Computed values

Q: What does r2SCAN give for cubic perovskite RbMgF3 (Pm-3m)?
A: The theoretical electronic band gap is 8.32 eV.

Q: What does r2SCAN give for orthorhombic SrNH (Pnma, no. 62)?
A: The theoretical electronic band gap is 2.41 eV.

Task: estimate the r2SCAN result for monoclinic SrNbF7 (P21/m, no. 11).
Answer: theoretical electronic band gap 5.35 eV

Q: What does r2SCAN give for Ba3TaO6 (C2/m)?
A: The theoretical electronic band gap is 0.00 eV.

Q: What does r2SCAN+rVV10 give for monoclinic ordered CuGaTe1.5S0.5 (C2, no. 5)?
A: The theoretical electronic band gap is 0.81 eV.

Task: estimate the r2SCAN+U result for monoclinic Fe2P2O7 (P21/c, no. 14).
Answer: theoretical electronic band gap 3.43 eV

Q: What does r2SCAN+rVV10 give for orthorhombic Ca3BiAs (Pmmn, no. 59)?
A: The theoretical electronic band gap is 0.96 eV.

Q: What does r2SCAN give for tetragonal La2ReO5 (I4/m, no. 87)?
A: The theoretical electronic band gap is 1.30 eV.